BiCN2F (Cmcm) | HSE | computed Eg (direct) 2.407 eV
CdB2O4 (#87) | HSE | computed Eg (direct) 5.231 eV | hole effective mass (harmonic mean over directions) 1.571 mₑ
Cu5NiMn (#8) | PET-OMat-S (machine-learned potential) (remark: not the ground state) | G_VRH 52.56 GPa | Young's modulus E in the Hill approximation 137.9 GPa | Poisson's ratio νH in the Hill approximation 0.312 | polycrystalline longitudinal elastic wave velocity vl 4.730 km s⁻¹ | S-wave velocity of the polycrystalline material 2.472 km s⁻¹ | elastic-constant Debye temperature TD 360.6 K
SnIrHf (#216) | BLYP (remark: doubtful: it includes the strain energy of another functional's geometry) | relative energy E_rel (reference: P-62m structure) -138.8 meV atom⁻¹
TaW2Se4Te2 (P3m1) | LDA | DOS within ~0.2 eV of EF 0.523 states/eV per atom
Ir2Cu3Al3 (P3m1) | GGA-PBEsol | cell volume per atom 14.1 A^3/atom
C3H3BrN2O3 (#11) | HSEsol | computed Eg (direct) 4.282 eV
BaFe2SnO6 (P4/mmm) | GGA-PBEsol | formation energy from the elements -1.61 eV per atom